DFT results

With r²SCAN, we obtain for a neutral Hf antisite on the Zr site (next to 4 C and 2 N) in tetragonal HfZrCN (space group I4̄m2) (periodic cell with 32 atoms) a D(E) averaged from about 0.4 eV below to about 0.4 eV above E_F of 0.228 states/eV per atom.